First-principles data

SrPmAgTe₃ (#11) | r2SCAN+rVV10 | hole effective mass along the b axis: 0.27 m_e | m_h* (20° from a*): 1.5 m_e | valence-band hole effective mass at an angle of 20° to c: 6.3 m_e
Sc2ZrInB (P4/mmm) | r2SCAN | ρλ along the worst axis: 85.3 ×10⁻¹⁶ Ω m²
PdPtGa₂ (#4) | r2SCAN | R at λ = 450 nm: 52 % | R at λ = 550 nm: 56 % | R at λ = 633 nm: 51 % | R at λ = 650 nm: 50 %
WPt6Cu (P4/mmm) | r2SCAN | volume-normalised absorption cross-section of a small spherical particle in water over 400–700 nm: 7.5 μm²/μm³ | volume-normalised absorption cross-section of a small spherical particle in water over 700–1350 nm: 2.3 μm²/μm³
Sc₅Au₆Al (#71) | r2SCAN | EFG tensor eigenvalue V_zz for Al: -1.07 ×10²¹ V/m² | Al-site field-gradient asymmetry parameter: 0.25 | abs(C_Q) for Al: 3.78 MHz | maximum aluminum nuclear quadrupole resonance (NQR) frequency: 1.12 MHz
Sr2Zn3In (Cm) | r2SCAN | number of 3d electrons per zinc atom in filled states: 10 | zinc 3d band centre (filled states only, Fermi level at zero): -7.22 eV | number of 5s electrons per indium atom in filled states: 1.6 | indium 5s band centre (filled states only, Fermi level at zero): -5.39 eV | number of 5p electrons per indium atom in filled states: 3.6 | indium 5p band centre (filled states only, Fermi level at zero): -1.66 eV
Ba₂CuPtO₆ (#164) | r2SCAN+U | ΔE_f: -1.68 eV atom⁻¹
Y₆Ru₂Ag (#71) | r2SCAN | Ru–Ru nearest-neighbor distance: 2.52 Å | shortest Y–Ru distance: 2.72 Å | shortest Ru–Ag distance: 3.08 Å | shortest Y–Ag distance: 3.11 Å
Tl₂Mn(H₂P₂O₇)₂·2H₂O (#2) | r2SCAN+U | modulus of rigidity (G): 10.8 GPa | tensile modulus: 27.9 GPa | Poisson's ratio (μ): 0.30 | density: 3.72 g cm⁻³ | bulk modulus −V(∂P/∂V): 21.6 GPa | universal elastic anisotropy (A_U): 2.3
PdInBi₃ (#12) | r2SCAN+rVV10 | ε_2^inter(0.5 eV): 105 | ε_2^inter(0.75 eV): 76 | ε_2^inter(1 eV): 55 | ε_2^inter(1.25 eV): 47 | ε_2^inter(1.5 eV): 42 | ε_2^inter(2 eV): 32
FeU2Se5 (C2/c) | r2SCAN | shortest Fe–Se distance: 2.60 Å | shortest U–Se distance: 2.79 Å
C₈H₁₄O₄ (#14) | r2SCAN+rVV10 shifted to the HSE06 gap | refractive index at 43° from [001] at a wavelength of 589 nm: 1.47 | n(589 nm) at 44° from the a axis: 1.57 | refractive index n_b at 589 nm: 1.60
CoNi₂InB (#123) | r2SCAN | mean Co Bader volume: 11.6 Å³ | mean Ni Bader volume: 11.7 Å³ | mean In Bader volume: 15.7 Å³ | mean B Bader volume: 7.5 Å³
Sr₂ZrGeS₅ (#36) | r2SCAN | band gap pressure coefficient: -114 meV/GPa | calculated band gap volume deformation potential: 4.81 eV | calculated direct-gap volume deformation potential a_V: 3.90 eV | bulk modulus −V(∂P/∂V): 42.4 GPa
Ti₆Ni₇Ga₁₆ (#225) | r2SCAN | unscreened Drude plasma energy: 2.06 eV | lowest plasmon energy: 16.73 eV | percentage of solar radiation absorbed by an opaque slab: 45 % | T_lum (film thickness 10 nm): 21 % | average interband ε₂ between 800 and 2500 nm: 36
CsHg₂InBr₄ (#1) | HSE06 | calculated band gap: 2.91 eV
NiIr₂ (#71) | r2SCAN | CIE L*: 89 | redness (a*): 0.00 | CIELAB b* (+ yellow, − blue): 2 | metric chroma C*_ab: 2
Cs₂IrCl₅F (#107) | HSE06 | maximum absolute local magnetic moment on Ir (atomic-sphere integration): 0.51 Bohr magnetons
Y₃NS₃ (#62) | r2SCAN | electron effective mass m_n* (density of states): 0.68 m_e | effective density of states in the conduction band at 300 K: 1.4e+19 cm^-3 | gap to the next-higher conduction band: 0.26 eV | hole effective mass: 1.4 m_e | hole density-of-states effective mass: 1.8 m_e | 300 K effective density of valence-band states N_V: 6.3e+19 cm^-3
CsAgBiBr₅ (#15) | r2SCAN+rVV10 | number of 5p electrons per cesium atom in filled states: 6.0 | cesium 5p band centre (filled states only, valence band top at zero): -6.93 eV | number of 4d electrons per silver atom in filled states: 9.9 | silver 4d band centre (filled states only, valence band top at zero): -1.91 eV | number of 6s electrons per bismuth atom in filled states: 2.0 | bismuth 6s band centre (filled states only, valence band top at zero): -9.77 eV
Tl2TcBr2F4 (C2/m) | r2SCAN+rVV10 | number of 4p electrons per bromine atom in filled states: 5.3 | bromine 4p band centre (filled states only, valence band top at zero): -2.14 eV | number of 2p electrons per fluorine atom in filled states: 5.5 | fluorine 2p band centre (filled states only, valence band top at zero): -4.11 eV
Cu₃MoO₅(SO₄) (#62) | r2SCAN | net magnetic moment μ: 0.00 Bohr magnetons per atom
Ti₆ON (#163) | r2SCAN | ΔE_f: -1.30 eV atom⁻¹
Y6PtTe3S2 (C2/m) | r2SCAN+rVV10 | calculated band gap including spin-orbit coupling: 0.00 eV
RbCr₂Se₄ (#12) | r2SCAN+rVV10 | magnetic moment at the Cr site: 2.81 Bohr magnetons
Na₃PbIn₃O₈ (#166) | r2SCAN | electron effective mass m_n* (density of states): 0.34 m_e | effective density of states in the conduction band at 300 K: 4.9e+18 cm^-3 | gap to the next-higher conduction band: 2.63 eV | hole effective mass: 3.6 m_e | hole density-of-states effective mass: 9.6 m_e | 300 K effective density of valence-band states N_V: 7.5e+20 cm^-3
UOSe (#129) | HSE06 | calculated band gap: 0.71 eV
PbCeTeO₆ (#163) | r2SCAN | hole effective mass in the ab plane: 0.90 m_e | hole mass parallel to the c-axis: 0.74 m_e
Zr6TaIr5 (Cmmm) | r2SCAN | unscreened Drude plasma energy: 4.23 eV | smallest eigenvalue of the unscreened plasma frequency tensor: 3.91 eV | lowest plasmon energy: 11.88 eV | plasmonic figure of merit −ε′/ε″ at 633 nm: 0.19 | percentage of solar radiation absorbed by an opaque slab: 37 % | T_lum (film thickness 10 nm): 19 %
C₉H₇NaO₇ (#2) | r2SCAN+rVV10 | EFG tensor eigenvalue V_zz for Na: -0.66 ×10²¹ V/m² | Na-site field-gradient asymmetry parameter: 0.51 | abs(C_Q) for Na: 1.66 MHz | maximum sodium nuclear quadrupole resonance (NQR) frequency: 0.866 MHz
Hf₅Ru₄Au (#123) | r2SCAN | CIE L*: 75 | redness (a*): 0.00 | CIELAB b* (+ yellow, − blue): 5 | metric chroma C*_ab: 5
Sr₃Mg₂Ga₉ (#71) | r2SCAN | volume-normalised absorption cross-section of a small spherical particle in water over 400–700 nm: 10 μm²/μm³ | volume-normalised absorption cross-section of a small spherical particle in water over 700–1350 nm: 5.6 μm²/μm³